Computed values

Measurements on Ni (Fm-3m) find a C12 of 150 GPa (fcc, single crystal), a C44 of 124.7 GPa (cubic, single crystal, 298 K), an ordered moment of 0.6 μB (fcc, for Ni, 0 K, neutron diffraction), a Poisson's ratio of 0.31 (fcc), a longitudinal speed of sound of 6030 m/s, or 6.03 km/s and a transverse speed of sound of 2960 m/s (from measured elastic properties). At the GGA-PBE level, Ni (Fm-3m, no. 225) shows an elastic constant C12 of 157.3 GPa, an elastic constant C44 of 130.5 GPa, a largest spin moment on one atom of 0.667 μB, a Poisson's ratio (Hill average) of 0.292, a longitudinal speed of sound in a polycrystal of 6.006 km/s and a transverse speed of sound in a polycrystal of 3.255 km/s. According to PET-OMat-S (machine-learned potential), InGaAl2Sb4 (Pm, no. 6) has a formation energy of -0.12 eV per atom.